Simulation summary

DFT-PBE predicts that the cubic Ga2LiPd (110) surface in Fm-3m, No. 225 (8.8 Å slab) has a mean distance to the nearest neighbour of 2.644 Å, a distance between the film's outermost nuclei of 8.261 Å and a shortest distance between two atoms of 2.518 Å.
DFT (LDA) predicts that cubic Bi4Pt4Sc3Y in P-43m, No. 215 has a volume of 22.4 Å³ per atom.
DFT-HSE06 gives the (100) surface of BaCdPF in P4/nmm (10.9 Å film) an electron affinity of 2.40 eV.
DFT-PBE predicts that tetragonal GeHf2 in I4/mcm, No. 140 has a density of states within about 0.4 eV of the Fermi level of 0.428 states/eV per atom.
DFT-r2SCAN predicts that monoclinic BiS3Sb in P21/m, No. 11 (remark: doubtful: it includes the strain energy of another functional's geometry) has an energy of formation of -0.33 eV per atom.
PBE+D3 predicts that CdHgSTe in R3m (remark: doubtful: it includes the strain energy of another functional's geometry) has an energy of formation of -0.27 eV per atom.
DFT (LDA) predicts that the tetragonal GeO4Si (001) surface in P-421m, No. 113 (11.1 Å slab) has a surface energy of 2.87 J/m².
LAK gives Ta_Lu[0] (site 1 of 2) in monoclinic Lu2NbO8Ta in P2, No. 3 (relative to the pure elements, supercell of 24 atoms) (remark: doubtful: it includes the strain energy of another functional's geometry) a defect formation energy of 5.21 eV.
DFT-r2SCAN gives Va_F[0] (site 1 of 3) in orthorhombic BF4In in Pnma, No. 62 (simulation box of 24 atoms) a mean outward shift of the defect site's first shell of neighbours of 0.001 Å and a largest shift of a host atom of 0.747 Å.
PET-OMat-S (machine-learned potential) predicts that the tetragonal NiPdSi2 (110) surface in P4mm, No. 99 (6.8 Å slab) has a surface energy of 0.76 J/m².
DFT-r2SCAN gives the (11-20) surface of ScAuGe in P63mc (4.4 Å film) a density of states within about 0.2 eV of the Fermi level of 0.312 states/eV per atom.
DFT-PBE gives the (001) surface of Mg6SiGe2 in Immm (13.5 Å film) an ionization potential of 3.61 eV.